Relaxed structures from a DFT study of HI adsorbed on Si-terminated NbSi2(10-12) precovered with 5.2 I per nm²

They can include metastable forms and reference structures, such as a clean host or a free molecule. Learned potentials proposed many of the starting structures, and made any amorphous part.

A slab (HI9Nb27Si60), relaxed in rev-vdW-DF2 with the first 45 atoms held:
97
Lattice="14.3393 0 0 -4.658 10.7008 0 0 0 25" pbc="T T F"
Si 10.837 1.617 6
Si 6.56 2.243 6.037
Si -0.275 5.184 6
Si 9.787 5.81 6.037
Si 2.952 8.751 6
Si -1.325 9.377 6.037
Si 13.782 0.504 6.487
Si 2.67 4.071 6.487
Si 5.897 7.638 6.487
Nb 8.364 0.541 6.881
Si 4.105 1.081 6.863
Nb 11.592 4.108 6.881
Si 7.332 4.648 6.863
Nb 0.479 7.674 6.881
Si 10.559 8.215 6.863
Nb 0.284 2.986 7.313
Nb 3.511 6.553 7.313
Nb 6.738 10.12 7.313
Nb 1.702 0.082 7.744
Nb 4.929 3.648 7.744
Nb 8.156 7.215 7.744
Si 9.119 3.031 7.763
Si -1.993 6.598 7.763
Si 1.234 10.165 7.763
Si 12.238 1.901 8.138
Si 1.126 5.468 8.138
Si 4.353 9.035 8.138
Si 6.803 2.023 8.588
Si 2.526 2.649 8.626
Si 10.03 5.59 8.588
Si 5.753 6.216 8.626
Si -1.082 9.157 8.588
Si 8.981 9.783 8.626
Si 9.748 0.911 9.076
Si -1.364 4.478 9.076
Si 1.863 8.045 9.076
Nb 4.331 0.947 9.47
Si 0.071 1.487 9.451
Nb 7.558 4.514 9.47
Si 3.298 5.054 9.451
Nb 10.785 8.081 9.47
Si 6.525 8.621 9.451
Nb 10.589 3.393 9.901
Nb -0.523 6.96 9.901
Nb 2.704 10.526 9.901
Nb 12.011 0.498 10.284
Si 5.094 3.435 10.326
Nb 0.902 4.07 10.288
Si 8.322 7.002 10.322
Nb 4.128 7.638 10.292
Si -2.787 10.565 10.322
Si 8.22 2.297 10.705
Si 11.452 5.861 10.707
Si 0.338 9.432 10.704
Si 12.835 3.057 11.122
Si 1.727 6.638 11.15
Si 4.947 10.197 11.142
Si 2.687 2.413 11.239
Si 5.913 5.981 11.243
Si 9.144 9.544 11.235
Si 5.734 1.311 11.749
Si 8.956 4.878 11.741
Si -2.147 8.445 11.747
Nb 0.278 1.383 11.993
Nb 3.503 4.955 11.994
Nb 6.732 8.525 11.995
Si 10.48 1.859 12.178
Si -0.623 5.429 12.179
Si 2.588 8.993 12.173
Nb 3.352 0.207 12.436
Nb 6.576 3.775 12.442
Nb 9.808 7.34 12.433
Nb 8.005 0.814 12.843
Nb 0.122 7.948 12.841
Si 12.273 0.34 12.9
Si 1.176 3.929 12.917
Nb 11.218 4.39 12.857
Si 4.388 7.508 12.924
Si 4.214 2.755 13.11
Si 7.447 6.329 13.109
Si -3.661 9.887 13.102
Si 8.906 3.111 13.511
Si -2.195 6.689 13.512
Si 1.026 10.248 13.513
Si -1.173 2.869 13.571
Si 2.14 6.48 13.735
Si 5.374 10.079 13.706
I 3.159 1.51 15.13
I 6.384 5.098 15.116
I 9.641 8.627 15.115
I 6.942 0.438 15.563
I 10.137 4.049 15.574
I -0.939 7.587 15.564
I 2.557 5.825 16.179
I 5.928 9.715 16.255
H 12.257 0.756 16.376
I -0.822 1.893 16.516

A slab (HI9Nb27Si60), relaxed in rev-vdW-DF2 with the first 45 atoms held:
97
Lattice="14.3393 0 0 -4.658 10.7008 0 0 0 25" pbc="T T F"
Si 10.837 1.617 6
Si 6.56 2.243 6.037
Si -0.275 5.184 6
Si 9.787 5.81 6.037
Si 2.952 8.751 6
Si -1.325 9.377 6.037
Si 13.782 0.504 6.487
Si 2.67 4.071 6.487
Si 5.897 7.638 6.487
Nb 8.364 0.541 6.881
Si 4.105 1.081 6.863
Nb 11.592 4.108 6.881
Si 7.332 4.648 6.863
Nb 0.479 7.674 6.881
Si 10.559 8.215 6.863
Nb 0.284 2.986 7.313
Nb 3.511 6.553 7.313
Nb 6.738 10.12 7.313
Nb 1.702 0.082 7.744
Nb 4.929 3.648 7.744
Nb 8.156 7.215 7.744
Si 9.119 3.031 7.763
Si -1.993 6.598 7.763
Si 1.234 10.165 7.763
Si 12.238 1.901 8.138
Si 1.126 5.468 8.138
Si 4.353 9.035 8.138
Si 6.803 2.023 8.588
Si 2.526 2.649 8.626
Si 10.03 5.59 8.588
Si 5.753 6.216 8.626
Si -1.082 9.157 8.588
Si 8.981 9.783 8.626
Si 9.748 0.911 9.076
Si -1.364 4.478 9.076
Si 1.863 8.045 9.076
Nb 4.331 0.947 9.47
Si 0.071 1.487 9.451
Nb 7.558 4.514 9.47
Si 3.298 5.054 9.451
Nb 10.785 8.081 9.47
Si 6.525 8.621 9.451
Nb 10.589 3.393 9.901
Nb -0.523 6.96 9.901
Nb 2.704 10.526 9.901
Nb 12.012 0.502 10.289
Si 5.097 3.433 10.322
Nb 0.899 4.066 10.287
Si 8.323 6.999 10.324
Nb 4.129 7.638 10.287
Si -2.79 10.569 10.325
Si 8.224 2.297 10.705
Si 11.449 5.864 10.705
Si 0.338 9.43 10.705
Si 12.838 3.07 11.149
Si 1.716 6.616 11.123
Si 4.955 10.204 11.142
Si 2.687 2.413 11.242
Si 5.916 5.975 11.234
Si 9.143 9.547 11.242
Si 5.737 1.311 11.745
Si 8.963 4.877 11.75
Si -2.158 8.447 11.744
Nb 0.277 1.388 11.994
Nb 3.506 4.954 11.998
Nb 6.731 8.52 11.992
Si 10.477 1.86 12.174
Si -0.634 5.426 12.178
Si 2.6 8.996 12.179
Nb 3.351 0.209 12.44
Nb 6.582 3.772 12.433
Nb 9.804 7.341 12.439
Nb 8.005 0.814 12.844
Nb 11.232 4.378 12.841
Si 12.273 0.363 12.918
Si 1.153 3.913 12.921
Si 4.412 7.502 12.903
Nb 0.107 7.958 12.851
Si 4.226 2.757 13.105
Si 7.444 6.321 13.106
Si -3.668 9.893 13.111
Si 8.913 3.114 13.513
Si -2.205 6.675 13.51
Si 1.027 10.257 13.512
Si 2.125 6.533 13.57
Si -1.108 2.889 13.736
Si 5.337 10.019 13.7
I 3.175 1.523 15.122
I 6.395 5.063 15.121
I 9.621 8.653 15.12
I 6.937 0.464 15.567
I 10.167 4.011 15.562
I -0.951 7.58 15.572
I -0.652 2.292 16.186
I 5.742 9.288 16.202
H 4.02 7.66 16.381
I 2.815 6.47 16.599

A slab (HI9Nb27Si60), relaxed in rev-vdW-DF2 with the first 45 atoms held:
97
Lattice="14.3393 0 0 -4.658 10.7008 0 0 0 25" pbc="T T F"
Si 10.837 1.617 6
Si 6.56 2.243 6.037
Si -0.275 5.184 6
Si 9.787 5.81 6.037
Si 2.952 8.751 6
Si -1.325 9.377 6.037
Si 13.782 0.504 6.487
Si 2.67 4.071 6.487
Si 5.897 7.638 6.487
Nb 8.364 0.541 6.881
Si 4.105 1.081 6.863
Nb 11.592 4.108 6.881
Si 7.332 4.648 6.863
Nb 0.479 7.674 6.881
Si 10.559 8.215 6.863
Nb 0.284 2.986 7.313
Nb 3.511 6.553 7.313
Nb 6.738 10.12 7.313
Nb 1.702 0.082 7.744
Nb 4.929 3.648 7.744
Nb 8.156 7.215 7.744
Si 9.119 3.031 7.763
Si -1.993 6.598 7.763
Si 1.234 10.165 7.763
Si 12.238 1.901 8.138
Si 1.126 5.468 8.138
Si 4.353 9.035 8.138
Si 6.803 2.023 8.588
Si 2.526 2.649 8.626
Si 10.03 5.59 8.588
Si 5.753 6.216 8.626
Si -1.082 9.157 8.588
Si 8.981 9.783 8.626
Si 9.748 0.911 9.076
Si -1.364 4.478 9.076
Si 1.863 8.045 9.076
Nb 4.331 0.947 9.47
Si 0.071 1.487 9.451
Nb 7.558 4.514 9.47
Si 3.298 5.054 9.451
Nb 10.785 8.081 9.47
Si 6.525 8.621 9.451
Nb 10.589 3.393 9.901
Nb -0.523 6.96 9.901
Nb 2.704 10.526 9.901
Nb 12.014 0.504 10.286
Si 5.095 3.435 10.325
Nb 0.9 4.069 10.29
Si 8.324 7 10.322
Nb 4.126 7.633 10.287
Si -2.789 10.566 10.324
Si 8.223 2.296 10.705
Si 11.451 5.864 10.705
Si 0.337 9.431 10.705
Si 12.84 3.071 11.142
Si 1.726 6.636 11.149
Si 4.943 10.183 11.123
Si 2.689 2.413 11.242
Si 5.914 5.98 11.242
Si 9.143 9.542 11.234
Si 5.727 1.313 11.744
Si 8.963 4.878 11.745
Si -2.149 8.443 11.75
Nb 0.277 1.386 11.991
Nb 3.504 4.955 11.995
Nb 6.732 8.52 11.997
Si 10.486 1.862 12.179
Si -0.635 5.428 12.174
Si 2.593 8.993 12.177
Nb 3.35 0.207 12.439
Nb 6.579 3.775 12.44
Nb 9.81 7.339 12.433
Nb 11.231 4.381 12.843
Nb 0.121 7.945 12.841
Si 12.297 0.368 12.903
Nb 7.992 0.824 12.852
Si 1.161 3.931 12.918
Si 4.379 7.479 12.921
Si 4.218 2.759 13.112
Si 7.453 6.324 13.105
Si -3.668 9.887 13.105
Si 8.912 3.123 13.512
Si -2.199 6.681 13.514
Si 1.022 10.242 13.511
Si 5.352 10.1 13.572
Si -1.119 2.882 13.699
Si 2.119 6.455 13.736
I 3.167 1.519 15.12
I 6.402 5.09 15.122
I 9.624 8.63 15.121
I 6.934 0.445 15.572
I 10.165 4.031 15.567
I -0.945 7.578 15.562
I -0.714 2.149 16.201
I 2.574 5.858 16.186
H 11.916 0.507 16.38
I 6.046 10.023 16.6

A slab (HI9Nb27Si60), relaxed in rev-vdW-DF2 with the first 45 atoms held:
97
Lattice="14.3393 0 0 -4.658 10.7008 0 0 0 25" pbc="T T F"
Si 10.837 1.617 6
Si 6.56 2.243 6.037
Si -0.275 5.184 6
Si 9.787 5.81 6.037
Si 2.952 8.751 6
Si -1.325 9.377 6.037
Si 13.782 0.504 6.487
Si 2.67 4.071 6.487
Si 5.897 7.638 6.487
Nb 8.364 0.541 6.881
Si 4.105 1.081 6.863
Nb 11.592 4.108 6.881
Si 7.332 4.648 6.863
Nb 0.479 7.674 6.881
Si 10.559 8.215 6.863
Nb 0.284 2.986 7.313
Nb 3.511 6.553 7.313
Nb 6.738 10.12 7.313
Nb 1.702 0.082 7.744
Nb 4.929 3.648 7.744
Nb 8.156 7.215 7.744
Si 9.119 3.031 7.763
Si -1.993 6.598 7.763
Si 1.234 10.165 7.763
Si 12.238 1.901 8.138
Si 1.126 5.468 8.138
Si 4.353 9.035 8.138
Si 6.803 2.023 8.588
Si 2.526 2.649 8.626
Si 10.03 5.59 8.588
Si 5.753 6.216 8.626
Si -1.082 9.157 8.588
Si 8.981 9.783 8.626
Si 9.748 0.911 9.076
Si -1.364 4.478 9.076
Si 1.863 8.045 9.076
Nb 4.331 0.947 9.47
Si 0.071 1.487 9.451
Nb 7.558 4.514 9.47
Si 3.298 5.054 9.451
Nb 10.785 8.081 9.47
Si 6.525 8.621 9.451
Nb 10.589 3.393 9.901
Nb -0.523 6.96 9.901
Nb 2.704 10.526 9.901
Nb 12.01 0.498 10.284
Si 5.093 3.434 10.326
Nb 0.901 4.071 10.287
Si 8.322 7.003 10.324
Nb 4.128 7.637 10.288
Si -2.787 10.565 10.322
Si 8.22 2.298 10.707
Si 11.452 5.862 10.709
Si 0.338 9.432 10.705
Si 12.829 3.049 11.116
Si 1.728 6.639 11.148
Si 4.952 10.201 11.148
Si 2.686 2.41 11.235
Si 5.915 5.98 11.242
Si 9.143 9.546 11.237
Si 5.737 1.309 11.749
Si 8.954 4.885 11.74
Si -2.148 8.445 11.747
Nb 0.278 1.383 11.991
Nb 3.503 4.954 11.996
Nb 6.732 8.522 11.994
Si 10.491 1.848 12.177
Si -0.622 5.434 12.179
Si 2.59 8.991 12.175
Nb 3.352 0.207 12.436
Nb 6.577 3.774 12.441
Nb 9.806 7.343 12.438
Nb 8.007 0.807 12.844
Nb 0.122 7.948 12.842
Si 12.274 0.336 12.915
Si 1.187 3.94 12.91
Nb 11.217 4.39 12.86
Si 4.394 7.501 12.911
Si 4.211 2.753 13.108
Si 7.448 6.328 13.11
Si -3.661 9.889 13.104
Si 8.915 3.101 13.484
Si -2.197 6.69 13.512
Si 1.022 10.25 13.513
Si -1.101 2.953 13.552
Si 2.151 6.497 13.737
Si 5.351 10.029 13.737
I 3.148 1.496 15.142
I 6.422 5.081 15.122
I 9.629 8.652 15.123
I 6.934 0.448 15.56
I 10.178 4.058 15.604
I -0.937 7.581 15.566
I 2.589 5.856 16.174
I 5.812 9.458 16.191
I -0.573 2.311 16.459
H 12.158 2.76 16.51

A slab (HI9Nb27Si60), relaxed in rev-vdW-DF2 with the first 45 atoms held:
97
Lattice="14.3393 0 0 -4.658 10.7008 0 0 0 25" pbc="T T F"
Si 10.837 1.617 6
Si 6.56 2.243 6.037
Si -0.275 5.184 6
Si 9.787 5.81 6.037
Si 2.952 8.751 6
Si -1.325 9.377 6.037
Si 13.782 0.504 6.487
Si 2.67 4.071 6.487
Si 5.897 7.638 6.487
Nb 8.364 0.541 6.881
Si 4.105 1.081 6.863
Nb 11.592 4.108 6.881
Si 7.332 4.648 6.863
Nb 0.479 7.674 6.881
Si 10.559 8.215 6.863
Nb 0.284 2.986 7.313
Nb 3.511 6.553 7.313
Nb 6.738 10.12 7.313
Nb 1.702 0.082 7.744
Nb 4.929 3.648 7.744
Nb 8.156 7.215 7.744
Si 9.119 3.031 7.763
Si -1.993 6.598 7.763
Si 1.234 10.165 7.763
Si 12.238 1.901 8.138
Si 1.126 5.468 8.138
Si 4.353 9.035 8.138
Si 6.803 2.023 8.588
Si 2.526 2.649 8.626
Si 10.03 5.59 8.588
Si 5.753 6.216 8.626
Si -1.082 9.157 8.588
Si 8.981 9.783 8.626
Si 9.748 0.911 9.076
Si -1.364 4.478 9.076
Si 1.863 8.045 9.076
Nb 4.331 0.947 9.47
Si 0.071 1.487 9.451
Nb 7.558 4.514 9.47
Si 3.298 5.054 9.451
Nb 10.785 8.081 9.47
Si 6.525 8.621 9.451
Nb 10.589 3.393 9.901
Nb -0.523 6.96 9.901
Nb 2.704 10.526 9.901
Nb 12.013 0.504 10.287
Si 5.095 3.435 10.324
Nb 0.9 4.069 10.288
Si 8.325 6.998 10.323
Nb 4.125 7.631 10.284
Si -2.79 10.568 10.327
Si 8.224 2.296 10.707
Si 11.45 5.864 10.706
Si 0.337 9.431 10.706
Si 12.839 3.071 11.149
Si 1.725 6.634 11.147
Si 4.947 10.187 11.114
Si 2.688 2.412 11.243
Si 5.916 5.98 11.238
Si 9.135 9.543 11.235
Si 5.726 1.315 11.743
Si 8.965 4.878 11.748
Si -2.142 8.44 11.744
Nb 0.276 1.388 11.995
Nb 3.505 4.955 11.994
Nb 6.731 8.518 11.993
Si 10.491 1.862 12.185
Si -0.635 5.421 12.176
Si 2.599 8.988 12.175
Nb 3.353 0.207 12.441
Nb 6.579 3.777 12.438
Nb 9.809 7.342 12.437
Nb 11.235 4.381 12.842
Nb 0.123 7.944 12.842
Si 12.294 0.361 12.911
Nb 7.99 0.824 12.852
Si 1.164 3.928 12.912
Si 4.377 7.464 12.912
Si 4.221 2.762 13.111
Si 7.453 6.324 13.104
Si -3.67 9.887 13.093
Si 8.914 3.123 13.513
Si -2.2 6.682 13.51
Si 1.031 10.238 13.506
Si 5.294 10.034 13.552
Si -1.09 2.91 13.734
Si 2.106 6.44 13.735
I 3.186 1.519 15.12
I 6.401 5.089 15.122
I 9.639 8.602 15.169
I 6.957 0.448 15.586
I 10.172 4.019 15.565
I -0.948 7.589 15.559
H 7.326 9.158 15.964
I -0.663 2.248 16.17
I 2.567 5.849 16.181
I 5.765 9.417 16.503

A slab (I8Nb27Si60), relaxed in rev-vdW-DF2 with the first 45 atoms held:
95
Lattice="14.3393 0 0 -4.658 10.7008 0 0 0 25" pbc="T T F"
Si 10.837 1.617 6
Si 6.56 2.243 6.037
Si -0.275 5.184 6
Si 9.787 5.81 6.037
Si 2.952 8.751 6
Si -1.325 9.377 6.037
Si 13.782 0.504 6.487
Si 2.67 4.071 6.487
Si 5.897 7.638 6.487
Nb 8.364 0.541 6.881
Si 4.105 1.081 6.863
Nb 11.592 4.108 6.881
Si 7.332 4.648 6.863
Nb 0.479 7.674 6.881
Si 10.559 8.215 6.863
Nb 0.284 2.986 7.313
Nb 3.511 6.553 7.313
Nb 6.738 10.12 7.313
Nb 1.702 0.082 7.744
Nb 4.929 3.648 7.744
Nb 8.156 7.215 7.744
Si 9.119 3.031 7.763
Si -1.993 6.598 7.763
Si 1.234 10.165 7.763
Si 12.238 1.901 8.138
Si 1.126 5.468 8.138
Si 4.353 9.035 8.138
Si 6.803 2.023 8.588
Si 2.526 2.649 8.626
Si 10.03 5.59 8.588
Si 5.753 6.216 8.626
Si -1.082 9.157 8.588
Si 8.981 9.783 8.626
Si 9.748 0.911 9.076
Si -1.364 4.478 9.076
Si 1.863 8.045 9.076
Nb 4.331 0.947 9.47
Si 0.071 1.487 9.451
Nb 7.558 4.514 9.47
Si 3.298 5.054 9.451
Nb 10.785 8.081 9.47
Si 6.525 8.621 9.451
Nb 10.589 3.393 9.901
Nb -0.523 6.96 9.901
Nb 2.704 10.526 9.901
Nb 12.012 0.502 10.288
Si 5.098 3.433 10.322
Nb 0.896 4.061 10.281
Si 8.32 7 10.326
Nb 4.13 7.639 10.285
Si -2.79 10.568 10.323
Si 8.224 2.299 10.703
Si 11.448 5.864 10.706
Si 0.34 9.426 10.707
Si 12.837 3.067 11.147
Si 1.719 6.617 11.123
Si 4.954 10.205 11.148
Si 2.687 2.412 11.239
Si 5.913 5.976 11.237
Si 9.141 9.544 11.24
Si 5.739 1.31 11.743
Si 8.963 4.877 11.749
Si -2.16 8.446 11.743
Nb 0.277 1.389 11.993
Nb 3.505 4.948 11.999
Nb 6.729 8.521 11.992
Si 10.472 1.858 12.173
Si -0.63 5.429 12.181
Si 2.604 8.995 12.185
Nb 3.35 0.209 12.438
Nb 6.58 3.772 12.434
Nb 9.801 7.341 12.443
Nb 8.007 0.817 12.838
Nb 11.232 4.378 12.841
Si 12.274 0.365 12.91
Si 1.137 3.886 12.911
Si 4.412 7.505 12.906
Nb 0.1 7.965 12.866
Si 4.23 2.748 13.101
Si 7.435 6.318 13.111
Si -3.669 9.895 13.111
Si 8.909 3.118 13.513
Si 2.055 6.45 13.527
Si -2.208 6.672 13.516
Si 1.03 10.264 13.514
Si -1.137 2.857 13.736
Si 5.37 10.052 13.734
I 3.17 1.52 15.118
I 6.357 5.072 15.126
I 9.605 8.662 15.11
I 6.943 0.474 15.56
I 10.152 4.027 15.559
I -0.985 7.605 15.588
I -0.681 2.25 16.176
I 5.787 9.404 16.168
